We ran PBEsol on V2SiGe (Pmc21) and found that its atomic volume is 13.6 Å³ per atom.